DFT results

* clean, unfunctionalized surface of amorphous HfO2, MoOCl4 adsorbed, supercell area of 1.19 nm²: optB88-vdW//r²SCAN+rVV10 (remark: not checked against measurements; one patch of a glass that a learned potential made; the adsorbed molecule has a nearly broken bond) adsorption energy for molecular (undissociated) adsorption, negative if favorable -2.60 eV